BeGeN2 in Pna21 was studied in PBEsol, with HSE06's band energies, where its relative contribution of acoustic modes to the resistivity of holes, to the nearest 5% equals 25 %, its τ_m (holes) equals 73 fs, its hole mobility μ_h along the most favorable axis, calculated with full matrix elements equals 180 cm² V⁻¹ s⁻¹, its absolute value of the Seebeck coefficient S at p = 10¹⁸ cm⁻³ (p-type, same model) equals 500 μV/K, its density of states effective mass m*_d of holes from HSE06 bands equals 1.42 m0 and its hole weighted mobility μ_w (mobility × DOS mass^(3/2)) equals 170 cm² V⁻¹ s⁻¹.
Within PBEsol, with HSE06's band energies, zinc beryllium selenide (ZnBeSe2) in I-42d is found to have a relative contribution of acoustic modes to the resistivity of holes, to the nearest 5% of 10 %, a τ_m (holes) of 33 fs, a hole mobility parallel to the c axis of a uniaxial crystal of 92 cm² V⁻¹ s⁻¹, a hole mobility μ_h along the most favorable axis, calculated with full matrix elements of 92 cm² V⁻¹ s⁻¹, an absolute value of the Seebeck coefficient S at p = 10¹⁸ cm⁻³ (p-type, same model) of 450 μV/K and a density of states effective mass m*_d of holes from HSE06 bands of 0.88 m0.
Within PBEsol, with HSE06's band energies, zinc-blende BeSe in F-43m is found to have a relative contribution of acoustic modes to the resistivity of holes, to the nearest 5% of 25 %, a τ_m (holes) of 84 fs, a hole mobility μ_h along the most favorable axis, calculated with full matrix elements of 260 cm² V⁻¹ s⁻¹, an absolute value of the Seebeck coefficient S at p = 10¹⁸ cm⁻³ (p-type, same model) of 430 μV/K, a density of states effective mass m*_d of holes from HSE06 bands of 0.90 m0 and a hole weighted mobility μ_w (mobility × DOS mass^(3/2)) of 220 cm² V⁻¹ s⁻¹.
suredaite (SnPbS3) was studied in PBEsol, with HSE06's band energies, where its relative contribution of acoustic modes to the resistivity of holes, to the nearest 5% equals 5 %, its τ_m (holes) equals 16 fs, its hole mobility μ_h along the most favorable axis, calculated with full matrix elements equals 64 cm² V⁻¹ s⁻¹, its absolute value of the Seebeck coefficient S at p = 10¹⁸ cm⁻³ (p-type, same model) equals 480 μV/K, its density of states effective mass m*_d of holes from HSE06 bands equals 1.30 m0 and its hole weighted mobility μ_w (mobility × DOS mass^(3/2)) equals 65 cm² V⁻¹ s⁻¹.
Within PBEsol, with HSE06's band energies, LaCdAsO in P4/nmm (carriers: holes) is found to have a relative contribution of acoustic modes to the resistivity of holes, to the nearest 5% of 5 % and a density of states effective mass m*_d of holes from HSE06 bands of 0.51 m0.
Within PBEsol, with HSE06's band energies, 2H-SnS2 in P-3m1 is found to have a relative contribution of acoustic modes to the resistivity of holes, to the nearest 5% of 35 %, a τ_m (holes) of 9 fs, a hole mobility parallel to the c axis of a uniaxial crystal of 43 cm² V⁻¹ s⁻¹, a hole mobility μ_h along the most favorable axis, calculated with full matrix elements of 43 cm² V⁻¹ s⁻¹, an absolute value of the Seebeck coefficient S at p = 10¹⁸ cm⁻³ (p-type, same model) of 570 μV/K and a density of states effective mass m*_d of holes from HSE06 bands of 3.31 m0.